First-principles data

| formula | system | functional | remark | difference in gas-referenced transition-state energy between the covered and clean surfaces (covered − clean) [eV] |
|---|---|---|---|---|
| reaction Rh(Me-amd)(CO)2* → Rh(CH3NC(CH3)NCH2)(CO)2* + H* on Rh(111) precovered with 1.9 Me-amd per nm² | 1.57 nm² cell, Me-amd: N,N'-dimethylacetamidinate | r2SCAN+rVV10//rev-vdW-DF2 | the same calculation in rev-vdW-DF2 missed its lab check on clean surfaces' barriers; the slab's lower magnetic state isn't used; it binds differently on the clean surface | 0.24 |
| reaction Ir(C2H4)2(acac)* → Ir(CH3C(O)CC(CH3)O)(C2H4)2* + H* on Ir(111) precovered with 7.4 Si per nm² | 1.61 nm² cell, acac: acetylacetonate | r2SCAN+rVV10//rev-vdW-DF2 | the same calculation in rev-vdW-DF2 missed its lab check on clean surfaces' barriers; the clean surface's value is doubtful | -0.11 |
| dissociation of adsorbed CH₃OH to adsorbed CH₃O and H on Ru(0001) with 2.5 preadsorbed acetylacetonate ligands per nm² | 1.59 nm² cell, acac: acetylacetonate | rev-vdW-DF2 | this method missed its lab check on clean surfaces' barriers; the clean surface's cell may differ in width | -0.21 |
| the reaction Ni(tmeda)Cl2* → NiCl2* + tmeda* on Ni/Si-terminated NiSi(111) precovered with 2.6 Si per nm² | 1.54 nm² cell, tmeda: tetramethylethylenediamine | RPBE//rev-vdW-DF2 | the saddle has no imaginary mode on a rigid slab; the surface itself rearranges; the clean surface's value is doubtful; DFT didn't follow the whole path; may be bound too weakly, as this method favours another spin; further bonds break past the saddle; it binds differently on the clean surface | 0.56 |
| decomposition Mo((CH₃)₃CN)2(N(CH₃)₂)2(a) → Mo((CH₃)₃CN)2(CH₃NCH₂)(N(CH₃)₂)(a) + H(a) on pre-covered Mo(321), 9.0 NH nm⁻² | 1.67 nm² cell | rev-vdW-DF2 | this method missed its lab check on clean surfaces' barriers; the layer rearranges into a higher form than its reference, and a lower one may exist; the search may have missed a lower arrangement of the layer; the clean surface's value is doubtful | 2.82 |
| reaction Ni(CH2CHCH2)(Cp)* → Ni(Cp)* + CH2CHCH2* on Ni-terminated δ-Ni2Si(100) (axes b < a < c) precovered with 5.7 CH3 per nm² | 1.05 nm² cell | optB88-vdW//rev-vdW-DF2 | the same calculation in rev-vdW-DF2 missed its lab check on clean surfaces' barriers; the layer rearranges into a higher form than its reference, and a lower one may exist; it binds differently on the clean surface; the clean surface's value is doubtful | 3.28 |